La3Cu in Imm2, orthorhombic
functional: PET-MAD-S 1.6 (machine-learned potential)
remark: without LO-TO splitting
ω_max(Γ): 127 cm-1

ordered Ba0.5Sr0.5WO4 in I-4m2, tetragonal
functional: r²SCAN+rVV10
remark: doubtful
hole effective mass (harmonic mean over directions): 2.617 m₀

HgAl2Ga2Sb4Te in Pm, monoclinic
functional: HSE06 hybrid DFT
computed bandgap: 0.97 eV

VNbCSn in P-3m1, neutral C vacancy (next to 6 Nb), 32-atom cell
functional: DFT (PBEsol)
DOS within ~0.4 eV of EF: 0.638 states/eV per atom

ordered K0.5Na0.5H in P4/mmm, tetragonal
functional: r²SCAN+D3(BJ)
elastic Debye temperature θD: 403.3 K

Fe4Pd2Pt3 in Fmm2
functional: HSE06 hybrid DFT
remark: doubtful: it includes the strain energy of another functional's geometry
formation energy from the elements: -0.39 eV/atom

Ga3Bi in P63/mmc, hexagonal, (0001) face, film thickness 6.9 Å
functional: r²SCAN-L
work function Φ: 4.11 eV

CaSc2Zn9 in C2/m, (100) surface, 12.8 Å film
functional: r²SCAN+D3(BJ)
DOS within ~0.2 eV of EF: 0.541 states/eV per atom